Computed values

Within r²SCAN, an In atom (bonded to 5 O; 3.77 Å from the defect) at interstitial H (charge -1; as H on metal; nearest metals In at 1.8 Å, In at 1.9 Å, Zn at 2.8 Å, Zn at 3.0 Å and Zn at 3.3 Å) in underdense amorphous InGaZnO<sub>4</sub> of density 5.24 g/cm³ (remark: not checked against measurements; a learned potential made the glass; usually not the lowest form at this charge; includes a lasting rearrangement of the glass; without the cell's charged background, about 0.2 eV higher per unit of positive charge; with the core hole its sign may differ) is found to have an initial-state In 1s core-level binding energy shift relative to the In average in the defect-free film of 0.41 eV and a ΔE<sub>B</sub>(In 1s, initial state) with respect to the same site in the defect-free cell of 0.03 eV.